Simulation summary

| Crystal | Space group | Theory | Magnetic moment [μB per atom] |
|---|---|---|---|
| Zr2SnO2 | I4/mmm | r2SCAN | 0.0 |
| NbCs3Te4 | Pnma, No. 62 | r2SCAN+rVV10 | 0.0 |
| YI2 | R3m, No. 160 | r2SCAN | 0.0 |
| Sc8AsSe7 | Fm-3m | r2SCAN | 0.0 |